{"compound": "orthorhombic Al4CO4", "space_group": "Cmc21, No. 36", "system": "[010]–[100] shear strain: +6.75%", "method": "LAK", "remark": "doubtful", "hole effective mass (harmonic mean over directions) [m₀]": 4.922}
{"compound": "tetragonal Pd5Ni2Sb", "space_group": "I4/mmm, No. 139", "method": "PET-OMat-S (machine-learned potential)", "ΔHf [eV atom⁻¹]": -0.17}
{"compound": "orthorhombic Pt2FeCo", "space_group": "Imm2, No. 44", "method": "SOGGA", "remark": "doubtful: it includes the strain energy of another functional's geometry", "ΔHf [eV atom⁻¹]": -0.02}
{"compound": "cubic Ne", "space_group": "Im-3m, No. 229", "method": "rVV10", "CBM effective mass [m₀]": 0.77, "experimental value": "Ne (solid, Fm-3m): electron mass 0.5 m_e (from Wannier series of CH3I impurity, impurity exciton spectra)"}
{"compound": "NaAuCl4", "space_group": "P21/c", "method": "PBEsol", "ρ_calc [g/cm³]": 3.954, "nearest-neighbor distance averaged over all atoms [Å]": 2.384, "cell length a [Å]": 8.456, "length of lattice vector b [Å]": 6.176, "lattice parameter c [Å]": 11.77, "β (conventional cell) [degrees]": 98.46}
{"compound": "tetragonal Al5PSb4", "space_group": "I-4, No. 82", "system": "under 1.5 GPa", "method": "HSE06", "remark": "doubtful", "CBM effective mass [m₀]": 0.33}
{"compound": "HfGeO4", "space_group": "Cmmm", "method": "PBEsol", "ρ_calc [g/cm³]": 7.983, "nearest-neighbor distance averaged over all atoms [Å]": 1.937, "cell length a [Å]": 6.500, "length of lattice vector b [Å]": 6.627, "lattice parameter c [Å]": 3.043, "average Hf-site bond length (6 nearest neighbors) [Å]": 2.056}
{"compound": "Fe5Ga2Si", "space_group": "I4/mmm", "system": "+1.5% biaxial strain in the (001) plane", "method": "PBEsol+DMFT", "maximum long-time d-shell magnetic moment in the paramagnetic phase [Bohr magnetons]": 2.143, "instantaneous d-shell moment (maximum over sites) [Bohr magnetons]": 2.478}
{"compound": "orthorhombic K2MnF4", "space_group": "Fmmm, No. 69", "method": "PBEsol", "maximum local spin moment [Bohr magnetons]": 4.377, "experimental value": "K2MnF4 (tetragonal, I4/mmm): ordered moment 4.5 μB (for Mn, neutron diffraction)"}
{"compound": "PdSeBr", "space_group": "C2/m", "system": "on the lattice of PdSBr", "method": "MS2", "remark": "doubtful", "hole effective mass (harmonic mean over directions) [m₀]": 1.352}
{"compound": "tetragonal Mg3BeN2O", "space_group": "P4/mmm, No. 123", "method": "PBEsol", "volume [Å³/atom]": 10.2}
{"compound": "ZnGaSnAs3", "space_group": "Imm2", "method": "PBEsol", "calculated electronic band gap [eV]": 0.00}
{"compound": "rhombohedral CoIn2SiO6", "space_group": "R3, No. 146", "method": "CHGNet 0.3.0 (machine-learned potential)", "c44 [GPa]": 32.67, "ν_VRH": 0.330, "longitudinal sound speed in the polycrystalline material [km s⁻¹]": 5.048, "shear sound speed (polycrystalline) [km s⁻¹]": 2.545, "Debye characteristic temperature from elastic data [K]": 382.2}
{"compound": "Ti2Mo5Co", "space_group": "Pmmm", "method": "PET-OMat-S (machine-learned potential)", "ΔHf [eV atom⁻¹]": -0.10}
{"compound": "tetragonal HfFePd6", "space_group": "P4/mmm, No. 123", "system": "(001) in-plane biaxial strain of -1.6%", "method": "LDA", "ΔE vs. the undeformed cell [meV/atom]": 6.412, "average in-plane normal stress (+ tensile, − compressive) [GPa]": -4.686}
{"compound": "trigonal Sr3MgFe2O9", "space_group": "P-3m1, No. 164", "system": "(0001) in-plane biaxial strain of -3%", "method": "SOGGA11", "remark": "doubtful", "CBM effective mass [m₀]": 2.20}